According to HSE06//r²SCAN+rVV10, the removal of one surface atom as H2O(g) on fluorinated bixbyite Y2O3(111), with 3.1 bridging F per nm², after adsorbing 1.0 HF per nm² (1.94 nm² cell) (remark: not checked against measurements; an upper bound) has a removal energy at the easiest site found, with any ligands taken from the surface of 4.04 eV.
At the binary-encounter-Bethe (BEB) theory on G0W0 levels//ωB97X-D3(BJ) level, gaseous Mo(C2H4) (name: (ethylene)molybdenum) (remark: not checked against measurements) shows an electron collisional ionisation rate coefficient in a Maxwellian plasma with kT_e = 2 eV of 1.8e-15 m³/s, an electron collisional ionisation rate coefficient in a Maxwellian plasma with kT_e = 3 eV of 8.9e-15 m³/s, an electron collisional ionisation rate coefficient in a Maxwellian plasma with kT_e = 5 eV of 3.8e-14 m³/s and an electron collisional ionisation rate coefficient in a Maxwellian plasma with kT_e = 10 eV of 1.4e-13 m³/s.
According to r²SCAN, Mn substituting for Si at the Σ5 (310)[001] symmetric tilt grain boundary in fluorite CoSi2 (one solute atom per 0.89 nm²) (remark: not checked against measurements; the fracture surfaces are metastable; the host has moments that may be an artifact) has an effect of solute on work of separation, per solute atom, Rice-Wang (positive = cohesion-enhancing, negative = embrittling), without solute rearrangement to other surface sites of -0.13 eV, a Δ(2γ_int), solute left at its as-cleaved site of -0.02 J/m^2 and a free-surface segregation energy ΔE_seg^FS in CoSi2, relative to the solute on a substitutional bulk site, with the solute where cleavage leaves it (negative = segregation favored) of -1.11 eV.
At the transition-state theory on RPBE//r²SCAN+rVV10 level, the reaction O-Ti(OMe)3* + H2O → O-Ti(OH)(OMe)2* + MeOH (co-reactant's ligand exchange; following O-H* + Ti(OMe)4 → O-Ti(OMe)3* + MeOH; the grafted Ti is bonded to one O and one OH of the surface) on α-cristobalite SiO2(101) surface with 4.9 single silanol groups/nm² (1.63 nm² cell) (remark: r2SCAN+rVV10 missed its lab check on barriers) shows a log10 of the pseudo-first-order rate constant (s⁻¹) for reaction of a free site with the gas at 1 Torr and 200 °C of 1.8, a log10 of the pseudo-first-order rate constant (s⁻¹) for reaction of a free site with the gas at 1 Torr and 300 °C of 1.7, a log10 of the pseudo-first-order rate constant (s⁻¹) for reaction of a free site with the gas at 1 Torr and 400 °C of 1.6, a log10 of the rate constant (s⁻¹) for reaction from the adsorbed state at 100 °C of 9.9, a log10 of the rate constant (s⁻¹) for reaction from the adsorbed state at 200 °C of 10.3 and a log10 of the rate constant (s⁻¹) for reaction from the adsorbed state at 300 °C of 10.6.
According to transition-state theory on ωB97M-V//r²SCAN+rVV10, the reaction O-InCl2* + H2O → O-InCl(OH)* + HCl (co-reactant's ligand exchange; following O-H* + InCl3 → O-InCl2* + HCl; the grafted In is bonded to one O and one OH of the surface) on hydroxylated rutile-phase SnO2(110) bearing 4.7 terminal and 4.7 bridging OH groups per nm² (1.29 nm² cell) (remark: r2SCAN+rVV10 missed its lab check on barriers; sensitive to the slab's thickness; the products lie above the transition state) has a log10 of the gas-surface reaction rate in s⁻¹ per free site at a reactant gas pressure of 1 Torr and 200 °C of -0.6, a log10 of the gas-surface reaction rate in s⁻¹ per free site at a reactant gas pressure of 1 Torr and 300 °C of -0.2, a log10 of the gas-surface reaction rate in s⁻¹ per free site at a reactant gas pressure of 1 Torr and 400 °C of 0.1, a log10 of the rate constant in s⁻¹ from the adsorbed state at 100 °C of -1.9, a log10 of the rate constant in s⁻¹ from the adsorbed state at 200 °C of 1.2 and a log10 of the rate constant in s⁻¹ from the adsorbed state at 300 °C of 3.2.
According to r²SCAN, an O atom (bonded to 4 Zn; 2.94 Å from the defect) at interstitial H (charge -1; as H on metal; nearest metals Zn at 1.6 Å, Zn at 1.7 Å, Zn at 2.4 Å, Zn at 2.4 Å and Zn at 3.0 Å) in amorphous gallium-zinc oxide (1:5 Ga:Zn) (remark: not checked against measurements; a learned potential made the glass; usually not the lowest form at this charge; without the cell's charged background, about 0.2 eV higher per unit of positive charge; with the core hole its sign may differ) has an initial-state O 1s binding energy relative to the average for oxygen in the defect-free film of -0.48 eV and an initial-state contribution to the O 1s binding energy shift, referenced to the same atom with no defect present of 0.13 eV.
According to HSE06 on r²SCAN geometries, an O atom (bonded to 3 Ga at 1.86 to 1.87 Å) in Ga2O3 with an amorphous structure (defect-free, quenched sample 5) (remark: such values missed their lab check; a learned potential made the glass) has a C_Q (e²qQ/h) of ¹⁷O of 5.85 MHz.
At the optB86b-vdW on r²SCAN geometries level, Sc migration by the vacancy mechanism in TiSi2 [Cmcm] (on Ti's site, paired with a vacancy of Ti, axes a < c < b) (remark: the same calculation in r2SCAN missed its lab check; an upper bound) shows an extrinsic diffusion activation energy (fixed vacancy concentration) of 4.93 eV.
According to r²SCAN-D4//ωB97X-D3(BJ), gaseous PCl2(NiPr2) (name: dichloro(diisopropylamino)phosphine) (remark: not checked against measurements; the ion is at best metastable) has an adiabatic ionization energy of 8.06 eV.
According to r²SCAN, a Ga atom (bonded to 4 O; 3.73 Å from the defect) at an O vacancy holding two H (charge +2; as one H on metal and a hydroxyl; the missing O was bonded to 2 Ga and 1 Zn; nearest metals Ga at 1.8 Å, Zn at 2.2 Å, Ga at 2.9 Å, Zn at 3.1 Å and Ga at 3.2 Å) in amorphous Ga-Zn oxide (Ga:Zn = 1:1) (remark: not checked against measurements; a learned potential made the glass; without the cell's charged background, about 0.2 eV higher per unit of positive charge; with the core hole its sign may differ) has an initial-state Ga 1s binding energy relative to the average for gallium in the defect-free film of 0.12 eV and an initial-state contribution to the Ga 1s binding energy shift, referenced to the same atom with no defect present of 0.07 eV.
According to RPBE//rev-vdW-DF2, CH3 adsorbed on Al/Co-terminated CoAl(110) precovered with 6.6 Cl per nm² (0.91 nm² cell) (remark: the same calculation in rev-vdW-DF2 missed its lab check on clean surfaces) has a binding energy to the surface (negative if bound) of -0.78 eV and an E_ads − E_ads(clean surface), positive if weaker of 0.91 eV.
At the DD-r²SCAN + one-dimensional multiphonon theory with HSE06 coupling level, Si on Hf's site next to a vacancy of O in monoclinic HfO2 [P21/c] (on the O site with 3 Hf neighbours at a mean 2.08 Å, net spin 0 μB at charge +2 and 1 μB at charge +1) (remark: one charge is never the lowest (negative U); from an extrapolated curve; other routes probably dominate; such values missed their lab check badly, and real capture can be far faster) shows a direct non-radiative multiphonon capture cross-section for electrons at 300 K, defect initially in charge state +2 of 6.1e-16 cm².